Computed values

When a neutral Ag vacancy in Mg4Pt2Ag (R-3m, no. 166) (28-atom host supercell) is calculated with r2SCAN, the density of states within about 0.4 eV of the Fermi level is 0.317 states/eV per atom. We ran r²SCAN+SOC on Ti2MoAl5 (P4/mmm, no. 123) and found that its density of states within about 0.4 eV of the Fermi level is 0.609 states/eV per atom. We ran r2SCAN on Zr2PdAl3 (P63/mmc, no. 194) and found that its density of states within about 0.4 eV of the Fermi level is 0.807 states/eV per atom. We ran r2SCAN on the neutral Cu self-interstitial in CaCu2Ge (P63/mmc, no. 194) (32-atom host supercell) and found that its density of states within about 0.4 eV of the Fermi level is 0.294 states/eV per atom. We ran r2SCAN on Sb incorporated on the Si sublattice (site 3 of 9) in ordered Sn0.25Si0.75 (P3m1, no. 156) (1 of 27 replaced) and found that its density of states within about 0.4 eV of the Fermi level is 0.175 states/eV per atom. We ran HSE06 on Hg incorporated on the In sublattice in Ag5In (R3m, no. 160) (1 of 4 replaced) (remark: doubtful) and found that its density of states within about 0.4 eV of the Fermi level is 0.238 states/eV per atom. When Ni10HgAu (C2/m) is calculated with PBEsol, the density of states within about 0.4 eV of the Fermi level is 1.499 states/eV per atom, the spin polarisation near the Fermi level is -56.51 %, the shear modulus (Hill average) is 79.11 GPa, the Young's modulus (Hill average) is 210.4 GPa, the highest zone-centre vibration of the computed cell is 281.8 cm⁻¹ and the largest spin moment on one atom is 0.571 μB. When La2PtAl (R3m, no. 160) is calculated with PBEsol, the density of states within about 0.4 eV of the Fermi level is 0.711 states/eV per atom. When Y2Zr2N3 (C2/m) is calculated with PBEsol, the density of states within about 0.4 eV of the Fermi level is 0.389 states/eV per atom. When neutral antisite Ca on the Ga sublattice (4-fold site) in Ca2Ir4Ga3Sn (P-4m2, no. 115) (30-atom host supercell) is calculated with HSE06, the density of states within about 0.4 eV of the Fermi level is 0.310 states/eV per atom. When Sc3Ru2Pt (P-3m1, no. 164) is calculated with HISS, the density of states within about 0.4 eV of the Fermi level is 0.336 states/eV per atom. We ran PBEsol on Cu incorporated on the Ru sublattice (site 2 of 3) in La2Ru3CoGa4 (C222, no. 21) (1 of 9 replaced) (remark: doubtful: the average over energy may be far from the value at the Fermi level itself, and can even change the other way) and found that its density of states within about 0.4 eV of the Fermi level is 0.617 states/eV per atom. When C54 titanium disilicide is calculated with SOGGA, the density of states within about 0.4 eV of the Fermi level is 0.355 states/eV per atom. When Sc4Rh2CoNi (C2/m, no. 12) is calculated with r2SCAN, the density of states within about 0.4 eV of the Fermi level is 0.565 states/eV per atom. When Hf substituting for La in La2Cu2O5 (Pbam) (1 in 8) is calculated with optB88-vdW, the density of states within about 0.4 eV of the Fermi level is 0.261 states/eV per atom. When Sc3Zn4SnSi (P-6, no. 174) is calculated with PBEsol+SOC, the density of states within about 0.4 eV of the Fermi level is 0.412 states/eV per atom.